Calculated properties

InKO$_{2}$ (R$\bar{3}$m), (10$\bar{1}$4) surface plane
functional: DFT (r2SCAN)
non-dissociative H$_{2}$O adsorption energy E$_{ads}$ with the chosen functional: -0.88 eV